Calculated properties

formula & space group & theory & remark & electron band mass [m₀] \\
\hline
In$_{2}$Al$_{2}$Te$_{3}$S$_{3}$ & Cm & rVV10 & doubtful: the gap is so narrow that the bands may be inverted & 0.54 \\